Q: What does r²SCAN+rVV10 with HSE06 band edges give for the 2D heterostructure LaOI/PtO$_2$?
A: The conduction band offset (top layer relative to the bottom layer) is 2.27 eV.

Q: What does r2SCAN meta-GGA give for MnFe2Co3 (P4/mmm)?
A: The largest local moment is 3.34 μ_B, the magnetisation μ$_{0M}$ is 2.363 T, the spin polarization ratio at the Fermi energy (absolute value) is 78 % and the ferromagnetic stabilization energy relative to the lowest competing magnetic order is 183 meV per magnetic atom.

Q: What does r²SCAN+rVV10 give for P63/mmc Ti2GaC(0001) on C2/c Nb2O5(100) (remark: this method failed a lab check: work of separation)?
A: The work of separation per unit area is 4.66 J/m2.

Q: What does HSE06 with r²SCAN's spin-orbit shift give for the 2D heterostructure InSe/WSe$_2$?
A: The calculated E$_g$(bottom layer) is 1.72 eV and the calculated E$_g$(top layer) is 2.39 eV.

Q: What does r²SCAN+rVV10 give for a film of SrIn$_2$P$_2$(0001) on GeSb$_2$Te$_4$(0001)?
A: The work of separation per unit area is 0.982 J/m2, the closest atomic contact across the interface is 3.29 Å and the interface dipole is -0.0422 eV.

Q: What does r²SCAN+rVV10 with HSE06 band edges give for a film of Zr$_3$O(10$\bar{1}$1) on HgF$_2$(100) (remark: this method failed a lab check: a barrier's change between two metals on one substrate)?
A: The n-type Schottky barrier is -0.370 eV and the p-type Schottky barrier is 2.85 eV.

Task: estimate the HSE06 + spin-orbit coupling result for an In$_{0.3125}$Ga$_{0.6875}$N/In$_{0.1875}$Ga$_{0.8125}$N heterostructure (substrate: ZnO(0001)) (remark: this method failed a lab check: barrier for holes).
Answer: valence band offset (first layer relative to the second layer) 0.142 eV

Task: estimate the r²SCAN+rVV10 with HSE06 band edges result for P-3m1 MgO2H2(0001) on Fd-3m Ge(111).
Answer: valence band offset (film relative to the substrate) -1.11 eV and conduction band offset (film relative to the substrate) 4.76 eV